Calculated properties

HfSiC₂ (space group P6₃mc) by SevenNet-l3i5+D3(BJ) (machine-learned potential) => G_VRH 51.73 GPa, Hill Young's modulus E_H 140.5 GPa, elastic stiffness constant C11 274.6 GPa, elastic stiffness constant C12 122.7 GPa, elastic stiffness constant C13 105.8 GPa, elastic stiffness constant C33 268.8 GPa
SnBiSbSe₄ (space group R3m) by rev-vdW-DF2 => formation energy -0.35 eV atom⁻¹
CdPb₂Te₃ (space group P3̄m1) by r²SCAN => theoretical density 7.738 g/cm^3, mean NN distance 3.161 Å, unit-cell parameter a 4.516 Å, c-axis lattice parameter 11.05 Å, mean Pb-site bond distance (CN = 6) 3.250 Å
BaHfO2Cl2 (space group P4mm) by PBEsol => calculated direct gap E_g,dir 1.996 eV
Ti₂IrCu (space group P4/mmm), at the lattice parameters of Ti₂CoCu by WC => DOS near E_F (about ±0.2 eV) 0.842 states/eV per atom, mean Fermi velocity ⟨v_F⟩ 2.305 10⁵ m/s
Mg₃Pb (space group P6₃/mmc) by PBEsol => mean atomic volume 23.3 Å³ per atom
Li₂TaNbO₆ (space group R3) by PBEsol => minimum optical phonon frequency ω_min at the Γ point (imaginary modes negative) 145.3 cm⁻¹
MgAl (space group Imma) by AM05 (remark: doubtful: it includes the strain energy of another functional's geometry) => E − E(R3̄m ordering) -17.30 meV per atom